First-principles data

MgNi3As2 in C2/m by r2SCAN meta-GGA => heat of formation -0.38 eV per atom
Y2AuGe2 in P4/mbm by r2SCAN meta-GGA => occupation n_4p per Ge atom 3.0, occupied Ge 4p band center relative to the Fermi level -2.99 eV
Ca3MnO4 in C2/m, No. 12 by HSE06 hybrid DFT => largest magnitude of the magnetisation integrated over one Mn-centred atomic sphere 4.35 μ_B
Sr2PdCu3Sb4 in P-4m2, No. 115 by r2SCAN meta-GGA => lightness in the CIE L*a*b* color space 67, a* value 3, b* coordinate in CIELAB colour space -7, chroma C* 7